compound, system, theory, Si-As distance (bond to the leaving group) [Å]
second intermediate in the aqueous cleavage of the Si-As bond of SiH2(OH)-AsH2 (a cluster model of arsenic-doped silicon) by NH2O⁻, "3 further explicit waters, etchant at 1 mol/L, associative path; at this point: with the bond broken and a new group on the center", B3LYP-D4/C-PCM, 4.307